Simulation summary

Q: What does r2SCAN+D3(BJ) give for a sheet of CdCl2 [R-3m] (2 layers) (remark: doubtful)?
A: The hole effective mass m<sub>h</sub>* harmonically averaged over directions is 1.155 m_e.

Q: What does DFT-PBEsol give for the beryllium aluminum gallium oxide Be<sub>2</sub>AlGa<sub>3</sub>O<sub>8</sub> [#6]?
A: The hole effective mass m<sub>h</sub>* harmonically averaged over directions is 2.857 m_e.

Q: What does DFT (LDA) give for Sn<sub>2</sub>GeSeTe<sub>2</sub> [#156] (remark: doubtful)?
A: The hole effective mass m<sub>h</sub>* harmonically averaged over directions is 0.326 m_e.

Task: estimate the rSCAN result for the hafnium titanium sulfide Hf<sub>2</sub>TiS<sub>6</sub> [#12].
Answer: hole effective mass m<sub>h</sub>* harmonically averaged over directions 0.687 m_e